DFT results

r2SCAN+rVV10 gives a short-circuited HfN(110)/Hf$_{0.5}$Zr$_{0.5}$O$_{2}$(001)/HfN(110) capacitor with a ferroelectric Pca2_1 film (8 cation planes thick, ordered alloy, rock-salt HfN strained to fit the film, abrupt single-domain model, polarization counted from cubic fluorite, at the interface that the polarization points away from) (remark: not checked against measurements; the electrode is strained by up to 5.1%; the film reconstructed here) an areal density of contacts from the film's Zr to the electrode's Hf of 11.4 per nm², a shortest length of contacts from the film's Zr to the electrode's Hf of 3.08 Å, a mean length of contacts from the film's Zr to the electrode's Hf of 3.38 Å, an areal density of contacts from the film's Hf to the electrode's Hf of 7.6 per nm², a shortest length of contacts from the film's Hf to the electrode's Hf of 3.10 Å and a mean length of contacts from the film's Hf to the electrode's Hf of 3.70 Å.